[DFT-PBEsol] In2AlB2As5 [Cm, No. 8]: calculated band-gap energy = 0.20 eV
[DD-r²SCANH] AlIrS [Pmn21, No. 31]: calculated band-gap energy = 1.12 eV